First-principles data

At the r2SCAN ΔSCF on r2SCAN+rVV10 geometries level, an N atom (in a molecule with no bond to the surface; bonded to 2 H and C; accepting an H bond from O) of intact adsorbed (3-aminopropyl)triethoxysilane on OH-terminated amorphous SiO2 (4.1 OH nm⁻²) (coverage 0.69 per nm²) (remark: its lab check passed, but had no case like this; one small patch, and a learned potential made the glass; the surface is metastable, as it has a lower form) shows a core-level N 1s binding energy (from the vacuum level of the adsorbate-free surface, calibrated to one measured line) of 405.07 eV.
According to RPBE ΔSCF on r2SCAN+rVV10 geometries, an N atom (bonded to C and N, and to Cu of the surface) of intact adsorbed 1,2,4-triazole on bare Cu(111) (coverage 1.14 per nm²) (remark: its lab check passed, but had no case like this) has a core-level N 1s binding energy (from the Fermi level, calibrated to one measured line) of 400.20 eV.
According to PBEsol ΔSCF on r2SCAN+rVV10 geometries, an N atom (in N2; bonded to N, and to Ru of the surface) of reacted N2O (split into N2 (on Ru) and O (on Ru)) on (2×2)-O/Ru(0001) (0.25 ML, hcp hollow) (coverage 0.99 per nm²) (remark: other products may be lower) has a core-level N 1s binding energy (from the Fermi level, calibrated to one measured line) of 400.28 eV.
According to r2SCAN ΔSCF on r2SCAN+rVV10 geometries, an N atom (in C2H6N; bonded to 2 C, and to 2 W of the surface) of the adsorbed product of the step Hf(NMe2)4 → Hf(NMe2)3* + NMe2* on W(110) (clean surface) (coverage 0.88 per nm²) (remark: its lab check passed, but had no case like this; the product may have lower forms) has a core-level N 1s binding energy (from the Fermi level, calibrated to one measured line) of 398.63 eV.
According to PBEsol ΔSCF on r2SCAN+rVV10 geometries, an N atom (bonded to 2 Si and 2 Ti of the surface) of reacted NO (split into N (on Si and Ti) and O (on Si and Ti)) on pristine (001) facet of C54-type TiSi2 (coverage 0.64 per nm²) (remark: its lab check passed, but had no case like this; the thin slab distorts; the surface is metastable, as it has a lower form; other products may be lower) has a core-level N 1s binding energy (from the Fermi level, calibrated to one measured line) of 397.01 eV.
According to PBEsol ΔSCF on r2SCAN+rVV10 geometries, an N atom (in C9H24HfN3; bonded to 2 C and Hf, and to Si of the surface; N-C 1.50 to 1.51 Å, N-Hf 2.21 Å, N-surface Si 1.96 Å) of the adsorbed product of the step Hf(NEtMe)4 → Hf(NEtMe)3* + NEtMe* on clean β-Si3N4(0001) surface (coverage 0.67 per nm²) (remark: its lab check passed, but had no case like this; the surface is metastable, as it has a lower form; the product may have lower forms) has a core-level N 1s binding energy (from the vacuum level of the adsorbate-free surface, calibrated to one measured line) of 405.91 eV and a core-level N 1s binding-energy shift (relative to the substrate's own line) of 3.10 eV.
According to r2SCAN ΔSCF on r2SCAN+rVV10 geometries, a surface N atom (bonded to H and 3 Ta; level with the surface's top heavy atom; one of 12 alike) of θ-TaN(0001), with a full layer of NH in the places of the next N (remark: its lab check passed, but had no case like this; an idealized termination; the slab is probably too thin, so it may be 0.4 eV off) has a core-level N 1s binding energy (from the Fermi level, calibrated to one measured line) of 396.30 eV, a core-level N 1s binding-energy shift (relative to the substrate's own line) of -1.60 eV, an initial-state part of the N 1s shift (relative to the substrate's own line) of -1.83 eV and a final-state (screening) part of the N 1s shift (relative to the substrate's own line) of 0.23 eV.
According to r2SCAN ΔSCF on r2SCAN+rVV10 geometries, an N atom (bonded to 2 C and Zr; one of 2 alike) of intact adsorbed Zr(NMe2)4 on Mo(110) slab with a p(2×1) array of O adatoms in threefold-coordinated hollows (½ monolayer) (coverage 0.89 per nm²) (remark: its lab check passed, but had no case like this; partly dissociated, with a bond stretched by over 18%; the hole is probably overscreened in this small cell) has a core-level N 1s binding energy (from the Fermi level, calibrated to one measured line) of 397.99 eV.